Calculated properties

Q: What does ωB97M-V//ωB97X-D3(BJ) give for the TiF2Cl + F⁺ dissociation channel of isolated TiF3Cl⁺ (remark: not checked against measurements)?
A: The ΔE_diss(0 K) is 10.81 eV.